r²SCAN+U+rVV10 gives KMnBr4 (No. 2) a hole mass mh at 6° off the b-axis of 1.6 mₑ, a hole effective mass at 15° from the normal to the ab plane of 5.1 mₑ and a hole effective mass at 5 degrees from the direction perpendicular to the bc plane of 17 mₑ.